Simulation summary

## Cu(H2PO2)2 (P21/c)
r²SCAN+rVV10 results
density: 2.85 g/cc
energy above the convex hull of competing phases: 176 meV per atom
cohesive energy per atom: 3.95 eV atom⁻¹

## Cu6ZnIn (Pmm2, No. 25)
r2SCAN meta-GGA results
formation enthalpy: 0.0 eV atom⁻¹

## m-GaTe, H at an interstitial site
r²SCAN+rVV10, against HSE06's band edges results
ionisation energy of the defect's deepest level with respect to the closer band edge: 0.81 eV
defect donor level below the conduction band edge: 0.87 eV
acceptor level position above E_v: 0.81 eV
H⁺ interstitial formation energy at the valence band edge: 0.89 eV

## Mn12Ge5 (C2/m, No. 12)
r2SCAN meta-GGA results
density: 6.78 g/cc
energy above the convex hull of competing phases: 52 meV per atom
cohesive energy per atom: 3.54 eV atom⁻¹
DOS at E_F: 0.47 per eV per atom

## MnRh4Ge2 (01-15) surface (R-3m, No. 166)
r2SCAN meta-GGA results
workfunction: 4.6 eV

## LaAlH6 (R-3m, No. 166)
r2SCAN meta-GGA results
magnetic moment per atom: 0.0 μB per atom

## NbIrZn (P-62m, No. 189)
r2SCAN meta-GGA results
formation enthalpy: -0.5 eV atom⁻¹

## Ca3GaO (100) surface (Pm-3m, No. 221)
r2SCAN meta-GGA results
remark: on the Ca2O side of (100), N next to Ca, H to Ca and O
r2SCAN activation energy for dissociation of adsorbed NH3: 0.60 eV
transition-state energy E_TS for dissociative adsorption of NH3 (r²SCAN): -0.01 eV

## CaZr(BO3)2 (R-3, No. 148)
r²SCAN+rVV10 results
magnetic moment per atom: 0.0 μB per atom

## Ta2N (P-3m1, No. 164)
r2SCAN meta-GGA results
formation enthalpy: -0.9 eV atom⁻¹
experimental value: Ta2N (hexagonal L'3, P63/mmc): formation enthalpy = -0.935 eV/atom (298 K)

## Sr9Sn3N2 (P-3m1, No. 164)
r2SCAN meta-GGA results
mean atomic volume: 31 Å^3/atom

## TlGaSe2 (I4/mcm, No. 140)
r2SCAN meta-GGA results
density: 6.72 g/cc
energy above the convex hull of competing phases: 11 meV per atom
cohesive energy per atom: 3.17 eV atom⁻¹
experimental value: density = 6.72 g/cm³ (TlSe type, high-pressure form II, directly measured density)

## HfNb3C4 (Pm-3m, No. 221)
DFT-LDA results
magnetic moment per atom: 0.0 μB per atom

## AgGaTeS (Cc, No. 9)
evGW0 results
calculated E_gap: 1.9 eV

## NiGeSb (Pbca, No. 61)
r²SCAN+rVV10 results
incompressibility: 113 GPa

## CdSc2O4 (Fd-3m)
r2SCAN meta-GGA results
shear modulus G: 59 GPa
elastic modulus: 158 GPa